According to DFT-r2SCAN, a neutral Ag vacancy in SrLaAg2Ge2 in P-3m1 (24-atom cell) has a D(E) averaged from about 0.4 eV below to about 0.4 eV above E_F of 0.611 states/eV per atom.
At the DFT-r2SCAN level, Pb substituting for Mo in TaMo2 in I4/mmm (1 in 18) shows a D(E) averaged from about 0.4 eV below to about 0.4 eV above E_F of 0.563 states/eV per atom.